Simulation summary

Crystal, Symmetry, Case, Method, Density of states within about 0.2 eV of the Fermi energy [states/eV per atom]
TaPt2SSe5, P3m1, +0.8% biaxial strain in the (0001) plane, HSE12+SOC, 0.195